cubic CuI(110) on a CaB₂O₄(001) substrate
functional: r²SCAN+rVV10 with HSE06 band edges
hole barrier from CuI into CaB₂O₄: 2.66 eV
electron barrier from CaB₂O₄ into CuI: -2.00 eV